According to ωB97M-V//ωB97X-D3(BJ), gaseous 1-C4F8 (name: octafluoro-1-butene) has a change in the cation's energy on relaxing from the neutral's geometry of -0.57 eV.